Simulation summary

Q: What does PBEsol give for IrPd (I41/amd) (remark: without LO-TO splitting)?
A: The top zone-centre optical mode is 241 cm⁻¹.

Task: estimate the HSE06 result for PdCoS2 (P-6m2, No. 187) (remark: without LO-TO splitting).
Answer: top zone-centre optical mode 439 cm⁻¹